r²SCAN+rVV10 run on P42/nmc tetragonal HfO₂ containing 6.25% silicon on the metal sites, film constrained in plane to the (111) net of the polar phase, biaxially strained by -2%, own lowest-energy orientation, alloy modeled by one Hf₃₀Si₂O₆₄ SQS (remark: the tetragonal cell is distorted, and is tetragonal only on average) finished: CN_eff(Si) = 4.0, d_mean(Si), bond length = 1.668 Å, CN_eff(Hf) = 6.4, d_mean(Hf), bond length = 2.121 Å, CN_eff(O) = 3.0, d_mean(O), bond length = 2.064 Å